According to PBEsol ΔSCF on HSE06 geometries, a Ga atom (bonded to 1 O at 1.84 Å, 2 N at 2.00 to 2.03 Å and 1 Ga at 2.61 Å; 1.8 Å from the defect's centre; 0.8 Å into the GaN from the interface) at an N vacancy (charge -1; 0.6 Å into the GaN from the interface) in a stack of SiO$_2$ film on the GaN(1-100) substrate (remark: atoms' shifts narrowly missed their lab check; one small model of the interface) has a core-level Ga 2p binding-energy shift (relative to the same atom without the defect) of -1.07 eV, an initial-state part of the Ga 2p shift (relative to the same atom without the defect) of -0.56 eV and a final-state (screening) part of the Ga 2p shift (relative to the same atom without the defect) of -0.51 eV. At the r2SCAN ΔSCF level, a Ga atom (neighbours O at 1.84, 1.88 and 1.90 Å; H at 1.54 Å; nearest metal In at 3.02 Å; 1.54 Å from the defect) at an O vacancy with one H 3.7 Å away (charge -1; as H on metal; the missing O was bonded to 1 In and 2 Ga; the metals nearest to the vacant site are In at 1.5 Å, In at 2.0 Å, In at 2.4 Å, In at 3.3 Å and Ga at 3.3 Å) in a-InGaO (In:Ga = 1:1) (remark: not checked against measurements; a learned potential made the glass; it may ionize in a larger cell; metals trap two of the electrons, and in HSE06 such forms are almost never as stable as charge +1; without the cell's charged background, about 0.2 eV higher per unit of positive charge) shows a core-level Ga 2p binding-energy shift (relative to its element's mean in the defect-free film) of -0.21 eV. At the HSE06 ΔSCF on r2SCAN geometries level, interstitial Ir in zinc-blende GaAs in F-43m (charge -1, atom: Ga with 1 Ir at 2.38 Å and 4 As at 2.38 to 2.79 Å, 2.4 Å from the defect) (remark: such values missed their lab check, which had only other elements; one k-point can split like atoms by about 0.3 eV) shows a core-level Ga 2p binding-energy shift (relative to the perfect crystal) of -0.62 eV. At the HSE06 ΔSCF on r2SCAN geometries level, a Ga atom (neighbours O at 1.83, 1.88 and 1.89 Å; H at 1.62 Å; nearest metal Zn at 2.82 Å; 1.62 Å from the defect) at an O vacancy holding one H (charge -1; as H on metal; the missing O was bonded to 1 Ga and 3 Zn; nearest metals Ga at 1.8 Å, Zn at 2.1 Å, Zn at 2.2 Å, Zn at 2.8 Å and Zn at 3.2 Å) in a-GaZnO (Ga:Zn = 1:2) (remark: not checked against measurements; a learned potential made the glass; metals trap two of the electrons, and in HSE06 such forms are almost never as stable as charge +1; without the cell's charged background, about 0.2 eV higher per unit of positive charge) shows a core-level Ga 2p binding-energy shift (relative to its element's mean in the defect-free film) of 0.21 eV. At the r2SCAN ΔSCF level, a Ga atom (neighbours O at 1.82, 1.86, 1.91 and 1.94 Å; nearest metal Ga at 3.03 Å; 3.27 Å from the defect) at interstitial H (charge +1; as a hydroxyl; nearest metals Ga at 2.4 Å, Ga at 2.4 Å, Ga at 2.8 Å, Zn at 2.9 Å and Ga at 3.0 Å) in amorphous 1:4:1 indium-gallium-zinc oxide (remark: not checked against measurements; a learned potential made the glass; without the cell's charged background, about 0.2 eV higher per unit of positive charge) shows a core-level Ga 2p binding-energy shift (relative to its element's mean in the defect-free film) of 0.63 eV. According to PBEsol ΔSCF on HSE06 geometries, a Ga atom (bonded to 3 N at 1.98 to 2.10 Å and 1 Ga at 2.67 Å; 1.8 Å from the defect's centre; 1.7 Å into the Al0.25Ga0.75N from the interface at the Ga face (0001) of GaN) at an N vacancy (charge -1; 1.0 Å into the Al0.25Ga0.75N from the interface at the Ga face (0001) of GaN) in a stack of fully strained Al$_{0.25}$Ga$_{0.75}$N on (0001) GaN (remark: atoms' shifts narrowly missed their lab check; one small model of the interface; the alloy is an ordered stand-in) has a core-level Ga 2p binding-energy shift (relative to the same atom without the defect) of -0.79 eV, an initial-state part of the Ga 2p shift (relative to the same atom without the defect) of -0.28 eV and a final-state (screening) part of the Ga 2p shift (relative to the same atom without the defect) of -0.51 eV. At the HSE06 ΔSCF on r2SCAN geometries level, a Ga atom (neighbours O at 1.85, 1.86 and 1.94 Å; H at 1.49 Å; nearest metal Ga at 2.91 Å; 1.49 Å from the defect) at interstitial H (charge -1; as H on metal; nearest metals Ga at 1.5 Å, Ga at 2.5 Å, Ga at 2.8 Å, Ga at 3.2 Å and Ga at 3.4 Å) in amorphous Ga$_2$O$_3$ (remark: not checked against measurements; a learned potential made the glass; usually not the lowest form at this charge; without the cell's charged background, about 0.2 eV higher per unit of positive charge) shows a core-level Ga 2p binding-energy shift (relative to its element's mean in the defect-free film) of -0.48 eV. According to PBEsol ΔSCF on HSE06 geometries, a Ga atom (bonded to 3 O at 1.82 to 1.96 Å and 1 N at 1.91 Å; bonded to the added N; 4.1 Å into the amorphous InGaZnO4 from the interface) at an O vacancy with added N (charge +1; 2.2 Å into the amorphous InGaZnO4 from the interface) in a stack of model 2 of an amorphous SiO$_2$ film on amorphous InGaZnO$_4$ (remark: atoms' shifts narrowly missed their lab check; one small model of the interface; includes a wider rearrangement of the stack; atoms move off their sites) has a core-level Ga 2p binding-energy shift (relative to the mean line inside the amorphous InGaZnO4 without the defect) of 0.33 eV, an initial-state part of the Ga 2p shift (relative to the mean line inside the amorphous InGaZnO4 without the defect) of 0.59 eV and a final-state (screening) part of the Ga 2p shift (relative to the mean line inside the amorphous InGaZnO4 without the defect) of -0.26 eV. At the HSE06 ΔSCF on r2SCAN geometries level, a Ga atom (neighbours O at 1.80, 1.81, 2.03 and 2.03 Å; nearest metal Ga at 2.76 Å; 2.16 Å from the defect) at an O vacancy (charge +2; the missing O was bonded to 3 Ga; nearest metals Ga at 2.2 Å, Ga at 2.3 Å, Ga at 2.3 Å, Ga at 3.4 Å and In at 3.4 Å) in a-InGaO (In:Ga = 1:5) (remark: not checked against measurements; a learned potential made the glass; without the cell's charged background, about 0.2 eV higher per unit of positive charge) shows a core-level Ga 2p binding-energy shift (relative to its element's mean in the defect-free film) of 0.64 eV. At the LAK ΔSCF on r2SCAN geometries level, a Ga atom (with a share of the trapped electrons; neighbours O at 1.88, 1.94, 2.11 and 2.24 Å; nearest metal Ga at 2.46 Å; 1.87 Å from the defect) at an O vacancy (charge 0; the missing O was bonded to 3 Ga; nearest metals Ga at 1.5 Å, Ga at 1.9 Å, Ga at 2.2 Å, Ga at 3.1 Å and Zn at 3.4 Å) in a-GaZnO (Ga:Zn = 2:1) (remark: not checked against measurements; a learned potential made the glass; includes a lasting rearrangement of the glass) shows a core-level Ga 2p binding-energy shift (relative to its element's mean in the defect-free film) of -0.40 eV. At the PBEsol ΔSCF on r2SCAN geometries level, Ga$_{\mathrm{Si}}$-P$_{\mathrm{Ge}}$ in zinc-blende Si$_{0.5}$Ge$_{0.5}$ in F-43m (an ordered alloy, charge 0, atom: Ga with 3 Ge at 2.42 to 2.43 Å and 1 P at 2.44 Å, part of the defect) (remark: such values missed their lab check, which had only other elements; one k-point can split like atoms by about 0.3 eV) shows a core-level Ga 2p binding-energy shift (relative to Ga on Si's site at charge -1) of 0.60 eV. At the PBEsol ΔSCF on HSE06 geometries level, a Ga atom (bonded to 3 N at 1.87 to 2.10 Å and 1 Si at 2.47 Å; 1.8 Å from the defect's centre; 1.1 Å into the Al0.25Ga0.75N from the interface at the N face (000-1) of Al0.25Ga0.75N) at an N vacancy (charge -1; 0.8 Å into the Al0.25Ga0.75N from the interface at the N face (000-1) of Al0.25Ga0.75N) in a stack of Si3N4 on the polar faces of Al0.25Ga0.75N (remark: atoms' shifts narrowly missed their lab check; one small model of the interface) shows a core-level Ga 2p binding-energy shift (relative to the mean line inside the Al0.25Ga0.75N without the defect) of -0.80 eV, an initial-state part of the Ga 2p shift (relative to the mean line inside the Al0.25Ga0.75N without the defect) of -0.45 eV and a final-state (screening) part of the Ga 2p shift (relative to the mean line inside the Al0.25Ga0.75N without the defect) of -0.35 eV. According to r2SCAN ΔSCF on HSE06 geometries, a Ga atom (bonded to 3 N at 1.92 to 1.95 Å and 1 S at 2.26 Å; bonded to the added S; 1.7 Å into the Al0.25Ga0.75N from the interface at the N face (000-1) of Al0.25Ga0.75N) at an N dangling bond (backed by two Ga and one Al) with S in place of the N (charge 0; 0.6 Å into the Al0.25Ga0.75N from the interface at the N face (000-1) of Al0.25Ga0.75N) in a stack of Al$_2$O$_3$ film on the Al$_{0.25}$Ga$_{0.75}$N(0001) substrate (remark: atoms' shifts narrowly missed their lab check; one small model of the interface; the glass has partly ordered) has a core-level Ga 2p binding-energy shift (relative to the mean line inside the Al0.25Ga0.75N without the defect) of 0.26 eV. According to r2SCAN ΔSCF, a Ga atom (neighbours O at 1.81, 1.85 and 1.95 Å; H at 1.55 Å; nearest metal Ga at 2.73 Å; 1.55 Å from the defect) at an O vacancy holding one H (charge +1; as H on metal; the missing O was bonded to 3 Ga; nearest metals Ga at 1.6 Å, Ga at 2.0 Å, Ga at 3.0 Å, Ga at 3.1 Å and Zn at 3.3 Å) in amorphous Ga-Zn oxide (Ga:Zn = 5:1) (remark: not checked against measurements; a learned potential made the glass; includes a lasting rearrangement of the glass; without the cell's charged background, about 0.2 eV higher per unit of positive charge) has a core-level Ga 2p binding-energy shift (relative to its element's mean in the defect-free film) of -0.06 eV. According to HSE06 ΔSCF on r2SCAN geometries, a Ga atom (neighbours O at 1.85, 1.86 and 1.90 Å; H at 1.57 Å; nearest metal Zn at 3.03 Å; 1.57 Å from the defect) at an O vacancy holding one H (charge +1; as H on metal; the missing O was bonded to 1 Ga and 2 Zn; nearest metals Ga at 1.8 Å, Zn at 1.9 Å, Zn at 2.1 Å, Zn at 2.9 Å and Ga at 3.3 Å) in amorphous 2:1:3 indium-gallium-zinc oxide (remark: not checked against measurements; a learned potential made the glass; without the cell's charged background, about 0.2 eV higher per unit of positive charge) has a core-level Ga 2p binding-energy shift (relative to its element's mean in the defect-free film) of 0.28 eV. According to PBEsol ΔSCF on HSE06 geometries, a Ga atom (bonded to 1 O at 1.91 Å and 3 N at 1.95 to 1.97 Å; 5.2 Å from the defect's centre; 0.8 Å into the GaN from the interface at the Ga face (0001) of GaN) at a Ga vacancy (charge +3; 6.1 Å into the GaN from the interface at the Ga face (0001) of GaN) in a stack of Al2O3 on GaN(0001) (remark: atoms' shifts narrowly missed their lab check; one small model of the interface; the glass has partly ordered; atoms move off their sites) has a core-level Ga 2p binding-energy shift (relative to the same atom without the defect) of 0.86 eV, an initial-state part of the Ga 2p shift (relative to the same atom without the defect) of 0.87 eV and a final-state (screening) part of the Ga 2p shift (relative to the same atom without the defect) of -0.01 eV.